First-principles data

Task: estimate the r2SCAN meta-GGA result for Y3ScO6 in Cmc21.
Answer: max. longitudinal piezo coefficient e 0.33 C/m2, highest longitudinal piezoelectric charge constant d 3.0 pC/N, maximum piezoelectric strain constant in shear 6.7 pC/N, abs(d_h) 0.6 pC/N, maximum longitudinal piezoelectric voltage coefficient 21.5 mV m/N and max. thickness-mode k² 0.3 %

Task: estimate the r2SCAN+U and HSE06 result for CrNbVO6 in P42nm (remark: has imaginary modes).
Answer: electronic dielectric constant 6.32, refractive index n 2.51, Δn 0.088, R (below E_g) 0.186, electronic dipole polarizability 14.4 Å³ per formula unit and maximum polar LO phonon wavenumber 826 cm-1

Task: estimate the r2SCAN meta-GGA result for NaInSe2 in R-3m (remark: without LO-TO splitting).
Answer: ω_max(Γ) 204 cm-1

Q: What does r2SCAN meta-GGA give for Ti4Cu2O in Fd-3m?
A: The phonon cutoff frequency is 460 cm-1, the phonon band centre is 245 cm-1, the Θ_D from the first moment of the phonon DOS is 471 K, the largest phonon band gap is 95 cm-1, the zero-point energy (ZPE) is 45.6 meV atom⁻¹ and the constant-volume specific heat (Cv, 298 K) is 0.459 J/(g K).

Task: estimate the r2SCAN+SOC result for WMo3Te2S6 in P-6m2 (remark: The undoped crystal's own electrons and holes change the coefficient by 10 μV/K or more up to 10²⁰ per cm³ at 300 K, up to 10²⁰ at 600 K and up to 10²¹ at 900 K, and the second set's often at heavier doping and lower temperature too. Those values, of which some even have their sign reversed, hang on the overlap, and on giving electrons and holes the same relaxation time. r2SCAN can close a real gap).
Answer: undoped conductivity σ along lattice vector a divided by scattering time τ at 300 K 17 ×10¹⁸ per Ω m s, undoped conductivity σ along lattice vector a divided by scattering time τ at 600 K 22 ×10¹⁸ per Ω m s, undoped conductivity σ along lattice vector a divided by scattering time τ at 900 K 27 ×10¹⁸ per Ω m s, c-axis electrical conductivity per relaxation time σ/τ of the undoped material at 300 K 0.00018 ×10¹⁸ per Ω m s, c-axis electrical conductivity per relaxation time σ/τ of the undoped material at 600 K 0.0034 ×10¹⁸ per Ω m s and c-axis electrical conductivity per relaxation time σ/τ of the undoped material at 900 K 0.042 ×10¹⁸ per Ω m s

Q: What does r2SCAN+rVV10 give for 4H(a)-TaSe2?
A: The Ta phonon band center is 135 cm-1.

Q: What does r2SCAN+U give for double perovskite La2ZnMnO6 (T = 600 K)?
A: The lattice contribution to the thermal conductivity along a within one grain of size 100 nm is 1.9 W/mK, the grain-interior phonon thermal conductivity parallel to b at 100 nm grain size is 1.7 W/mK and the single-grain lattice thermal conductivity κ_l (c axis, 100 nm grain) is 1.8 W/mK.

Q: What does HSE06+SOC give for SrZrN2 in R-3m?
A: The S_a (undoped, 600 K) is -239 μV/K, the S_a (undoped, 900 K) is -207 μV/K, the Seebeck coefficient along c at zero doping and T = 600 K is -676 μV/K and the Seebeck coefficient along c at zero doping and T = 900 K is -474 μV/K.